{"formula": "BiCrSe3", "sg": "P21/m", "xc": "r2SCAN+rVV10", "average Bader volume per Bi atom [Å³]": 23.9, "average Bader volume per Cr atom [Å³]": 11.3, "average Bader volume per Se atom [Å³]": 29.9}
{"formula": "Zr3SiC", "sg": "Cmcm", "xc": "DFT (r2SCAN)", "average Bader volume per Zr atom [Å³]": 15.3, "average Bader volume per Si atom [Å³]": 25.3, "average Bader volume per C atom [Å³]": 14.9}
{"formula": "YSc4S5", "sg": "Immm", "xc": "DFT (r2SCAN)", "atomic volume [Å3/atom]": 18.4}
{"formula": "Y6C2OSe3", "sg": "C2/m", "xc": "DFT (r2SCAN)", "λ_dip (reflectance) [nm]": 410, "dip reflectance [%]": 20}
{"formula": "TaHf2C3", "sg": "Pnma", "xc": "DFT (r2SCAN)", "R at λ = 450 nm [%]": 37, "R at λ = 550 nm [%]": 31, "R at λ = 633 nm [%]": 26, "R at λ = 650 nm [%]": 26}
{"formula": "Na3Pu2TaN6", "sg": "C2/m", "xc": "DFT (r2SCAN)", "magnetization [T]": 0.43, "spin polarisation at the Fermi level [%]": 100}
{"formula": "KCuAu2S2", "sg": "C2/m", "xc": "r2SCAN+rVV10", "calculated bandgap [eV]": 1.19}
{"formula": "Ba2SiTe2S2", "sg": "P21/m", "xc": "r2SCAN+rVV10", "number of electrons in occupied 5p states per Ba atom": 6.0, "centroid of the occupied Ba 5p PDOS (E_VBM = 0) [eV]": -12.77, "number of electrons in occupied 3p states per Si atom": 2.4, "number of electrons in occupied 5s states per Te atom": 1.8, "centroid of the occupied Te 5s PDOS (E_VBM = 0) [eV]": -10.23, "number of electrons in occupied 5p states per Te atom": 4.9}
{"formula": "Rh9CrV2", "sg": "P4/mmm", "xc": "DFT (r2SCAN)", "number of electrons in occupied 3d states per V atom": 3.7, "mean energy of the filled vanadium 3d states measured from the Fermi level [eV]": -2.37, "number of electrons in occupied 3d states per Cr atom": 4.9, "mean energy of the filled chromium 3d states measured from the Fermi level [eV]": -2.17, "number of electrons in occupied 4d states per Rh atom": 8.2, "mean energy of the filled rhodium 4d states measured from the Fermi level [eV]": -3.13}
{"formula": "Al3Au2PdHf3", "sg": "P-62m", "xc": "DFT (r2SCAN)", "bare Drude plasma energy [eV]": 2.94, "lowest unscreened intraband plasma energy over electric-field directions [eV]": 2.54, "position of the lowest plasmon resonance [eV]": 15.65, "solar absorptance of an opaque sample [%]": 46, "visible transmittance T_vis at a film thickness of 10 nm [%]": 23, "energy width ΔE of the hyperbolic window [eV]": 0.00}
{"formula": "ScPdLa2O6", "sg": "C2/m", "xc": "DFT (r2SCAN)", "second-order elastic constant C11 [GPa]": 224, "second-order elastic constant C12 [GPa]": 108, "second-order elastic constant C13 [GPa]": 133, "second-order elastic constant C22 [GPa]": 253, "second-order elastic constant C23 [GPa]": 116, "second-order elastic constant C33 [GPa]": 236}
{"formula": "AuAgPdBa", "sg": "R3m", "xc": "DFT (r2SCAN)", "number of electrons in occupied 5d states per Au atom": 9.8, "mean energy of the filled gold 5d states measured from the Fermi level [eV]": -4.43}
{"formula": "Ni9CeSi4", "sg": "I4/mcm", "xc": "DFT (r2SCAN)", "principal EFG component Vzz at the Si site [×10²¹ V/m²]": -1.67, "Si-site field-gradient asymmetry parameter": 0.81}
{"formula": "BiInSn2Te4", "sg": "I-4m2", "xc": "r2SCAN+rVV10", "shortest Sn–Te bond length [Å]": 3.15, "shortest Bi–Te bond length [Å]": 3.16, "shortest In–Te bond length [Å]": 3.17}
{"formula": "Mn4Na3F12", "sg": "Im-3", "xc": "r2SCAN+U", "R at λ = 450 nm [%]": 2, "R at λ = 550 nm [%]": 1, "R at λ = 633 nm [%]": 0.0, "R at λ = 650 nm [%]": 0.0}
{"formula": "Mg8Au2Ge", "sg": "Immm", "xc": "DFT (r2SCAN)", "absorptive part ε2 of the interband dielectric function averaged from 800 to 2500 nm": 38}
{"formula": "CaUSi2O7", "sg": "C2", "xc": "r2SCAN+U", "magnetization [T]": 0.16}
{"formula": "ZrAu2Te3", "sg": "C2/m", "xc": "hybrid DFT (HSE06)", "calculated bandgap [eV]": 0.73}
{"formula": "SnY3Te2", "sg": "Immm", "xc": "r2SCAN+rVV10", "density of states at the Fermi energy [per eV per atom]": 0.31}
{"formula": "AgCuRb2H4", "sg": "Fddd", "xc": "r2SCAN + spin-orbit coupling", "hole-band spin splitting [meV]": 0.00, "spin-splitting coefficient αVB [eV Å]": 0.00, "CB spin splitting [meV]": 0.00, "conduction band spin splitting parameter αc [eV Å]": 0.00}
{"formula": "Ag4Mg8Y", "sg": "I4/mmm", "xc": "DFT (r2SCAN)", "interband contribution to ε2 at 3 eV": 9.6, "interband contribution to ε2 at 5 eV": 2.8}
{"formula": "NaTa2Si2O12P", "sg": "Cc", "xc": "DFT (r2SCAN)", "heat of formation [eV per atom]": -2.91}
{"formula": "Y4Sb3As", "sg": "Cmmm", "xc": "hybrid DFT (HSE06)", "calculated band gap including spin-orbit coupling [eV]": 0.00}
{"formula": "SrGaBrCl2", "sg": "P21/m", "xc": "r2SCAN + spin-orbit coupling", "hole-band spin splitting [meV]": 0.00, "spin-splitting coefficient αVB [eV Å]": 0.00, "CB spin splitting [meV]": 0.00, "conduction band spin splitting parameter αc [eV Å]": 0.00}